Task: estimate the r2SCAN+rVV10 result for Fm-3m HfO2(110) on Fddd InOF(101).
Answer: separation work 1.83 J/m2, shortest nearest-neighbour distance across the interface 2.08 Å and interface dipole barrier -0.701 eV

Task: estimate the r2SCAN+rVV10 result for cubic HfW$_2$(110) deposited on cubic Nb$_3$Au(100), fit 3.
Answer: separation work 4.96 J/m2, shortest nearest-neighbour distance across the interface 2.58 Å and contact potential across the interface -0.377 eV

Task: estimate the r2SCAN+rVV10 result for orthorhombic Sb$_2$Se$_3$(100) deposited on tetragonal PbTiO$_3$(100).
Answer: separation work 0.407 J/m2, shortest nearest-neighbour distance across the interface 2.67 Å and interface dipole barrier -0.404 eV

Task: estimate the r2SCAN+rVV10 result for cubic Li(100) deposited on tetragonal Pd$_4$Se(001), fit 4.
Answer: separation work 2.90 J/m2, shortest nearest-neighbour distance across the interface 2.40 Å and contact potential across the interface -1.71 eV

Q: What does r2SCAN+rVV10 give for cubic YPtSb(110) deposited on cubic SrN$_2$O$_6$(110)?
A: The separation work is 1.28 J/m2, the shortest nearest-neighbour distance across the interface is 2.09 Å and the interface dipole barrier is -0.306 eV.

Task: estimate the r2SCAN+rVV10 result for C2/m CuAl(11-2) on P42/mnm GeO2(110) (remark: this method failed a lab check: work of separation).
Answer: separation work 1.64 J/m2

Q: What does r2SCAN+rVV10 give for tetragonal CdZnTe$_2$(100) [zincblende (110)] deposited on tetragonal CuInSe$_2$(101)?
A: The separation work is 0.564 J/m2, the shortest nearest-neighbour distance across the interface is 2.65 Å and the interface dipole barrier is -0.258 eV.

Task: estimate the r2SCAN+rVV10 result for Pm-3m YMg(100) on P-3m1 SiTe2(01-11).
Answer: separation work 3.43 J/m2, shortest nearest-neighbour distance across the interface 2.70 Å and contact potential across the interface -1.70 eV

Task: estimate the r2SCAN+rVV10 result for tetragonal TaO$_2$(110) deposited on tetragonal Pt$_2$Si(101).
Answer: separation work 1.58 J/m2, shortest nearest-neighbour distance across the interface 2.11 Å and contact potential across the interface -1.68 eV

Q: What does r2SCAN+rVV10 give for Au(111)/lithiophosphate-structured Li$_3$PO$_4$(110) (remark: this method failed a lab check: a work of adhesion's change between two substrates)?
A: The ideal work of separation (W$_{sep}$) is 0.430 J/m2, the metal–substrate work of adhesion W$_a$ (not exceeding 2σ_metal) is 0.432 J/m2 and the wetting angle θ is 130 deg.

Q: What does r2SCAN+rVV10 give for Fm-3m TiN(100) on I4/mmm XeF2(101) (remark: this method failed a lab check: work of separation)?
A: The separation work is 3.67 J/m2.

Q: What does r2SCAN+rVV10 give for cubic Si(110) deposited on cubic Dy$_2$O$_3$(110)?
A: The separation work is 2.01 J/m2, the shortest nearest-neighbour distance across the interface is 1.69 Å and the interface dipole barrier is 2.69 eV.

Task: estimate the r2SCAN+rVV10 result for trigonal SrMg$_2$As$_2$(0001) deposited on hexagonal MoS$_2$(0001), fit 2.
Answer: separation work 0.467 J/m2, shortest nearest-neighbour distance across the interface 2.71 Å and interface dipole barrier -0.655 eV

Task: estimate the r2SCAN+rVV10 result for Pm-3m BaNbO3(111) on Fm-3m Au(111).
Answer: separation work 2.97 J/m2, shortest nearest-neighbour distance across the interface 2.74 Å and contact potential across the interface -1.07 eV

Task: estimate the r2SCAN+rVV10 result for cubic MgO(100) deposited on tetragonal HgCdTe$_2$(001) [zincblende (100)].
Answer: separation work 0.304 J/m2, shortest nearest-neighbour distance across the interface 3.30 Å and interface dipole barrier -0.0716 eV

Q: What does r2SCAN+rVV10 give for Fm-3m NiSi2(111) on Cmcm Fe3Al2Si4(010)?
A: The separation work is 2.82 J/m2, the shortest nearest-neighbour distance across the interface is 2.29 Å and the contact potential across the interface is 0.621 eV.